Calculated properties

Im-3m Ta(110) on I4/mcm Ta2Ni(211), fit 2
functional: r²SCAN+rVV10
interface separation energy: 4.96 J/m^2
minimum distance across the interface d$_{min}$: 2.32 Å
contact potential difference V$_{CPD}$: 0.366 eV

Cmcm ZrGe2(010) on F-43m CdSe(100)
functional: r²SCAN+rVV10
remark: this method failed a lab check: work of separation
interface separation energy: 1.60 J/m^2

cubic GeTe(100)/tetragonal Ba$_2$SnO$_4$(001) interface, lattice match 2
functional: r²SCAN+rVV10 with HSE06 band edges
VBO (GeTe relative to Ba$_2$SnO$_4$): 2.79 eV
CBO (GeTe relative to Ba$_2$SnO$_4$): -1.35 eV

bcc Na(110) on top of rhombohedral KErTe$_2$(0001), lattice match 2
functional: r²SCAN+rVV10 with HSE06 band edges
remark: this method failed a lab check: a barrier's change between two metals on one substrate; 4f levels left out
Φ$_{Bn}$: 1.10 eV
Φ$_{Bp}$: 0.548 eV